Simulation summary

GGA-PBEsol predicts that the (101) surface of CsFe2As2 in I4/mmm (7.2 Å film) has an average nearest-neighbor distance of 2.545 angstrom, a film thickness measured between the outermost atomic centers of 6.088 angstrom and a shortest interatomic distance d_min of 2.261 angstrom.
GGA-PBE predicts that a (112̄0) slab of AlGaAsSb in R3m (thickness t = 8.5 Å) has a conduction band minimum below the vacuum level of 3.98 eV.